DFT results

Formula & Symmetry & Functional & Result \\
\hline
Co2PtAl4 & R-3m & LDA & mean atomic volume 13.1 Å^3/atom \\
ScTiP2 & R-3m & MACE-MPA-0 (machine-learned potential) & K_0 122 GPa \\
ordered GaSb0.25As0.75 & Cm & MACE-MPA-0 (machine-learned potential) & formation energy from the elements -0.28 eV per atom \\
In2CaGe & Fm-3m & OFR2 & density of electronic states g(E) within roughly 0.2 eV on either side of the Fermi level 0.339 states/eV per atom; Fermi-surface average of v_F 9.681 10⁵ m/s \\